First-principles data

tetragonal AgScTe2 (space group #122) by PET-OMat-S (machine-learned potential) => ΔHf -0.67 eV atom⁻¹
orthorhombic Ni3Al (space group #65) by hybrid DFT (HSE06) => ΔHf -0.30 eV atom⁻¹; vs measured: Ni3Al (Cu3Au type, Pm-3m): formation enthalpy -37.6 kcal/mol, or -0.408 eV/atom
Re3Ge (space group I4/mmm) by r²SCAN-L (remark: doubtful: it includes the strain energy of another functional's geometry) => ΔHf 0.42 eV atom⁻¹
orthorhombic Li3BrI2 (space group #44) by MS-PBEl => ΔHf -1.42 eV atom⁻¹
orthorhombic Ag2Se3 (space group #43) by hybrid DFT (HSE06) (remark: doubtful: it includes the strain energy of another functional's geometry) => ΔHf -0.03 eV atom⁻¹
TiMoGe4 (space group F222) by SCAN+rVV10 (remark: doubtful: it includes the strain energy of another functional's geometry) => ΔHf -0.31 eV atom⁻¹
orthorhombic Ba4YSbSe8 (space group #65) by DFT (PBEsol) => ΔHf -1.43 eV atom⁻¹
RuPtNi3Al5 (space group P4mm) by SCAN (remark: doubtful: it includes the strain energy of another functional's geometry) => ΔHf -0.90 eV atom⁻¹
tetragonal LaPdAl5 (space group #123) by DFT (r2SCAN) => ΔHf -0.48 eV atom⁻¹
cubic V3CuN (space group #221) by PET-OMat-S (machine-learned potential) => ΔHf -0.49 eV atom⁻¹
cubic Mg2SiSe4 (space group #227) by DFT (r2SCAN) => ΔHf -0.94 eV atom⁻¹
rhombohedral Au2RuBr6 (space group #148) by DFT (PBEsol) (remark: doubtful: it includes the strain energy of another functional's geometry) => ΔHf -0.25 eV atom⁻¹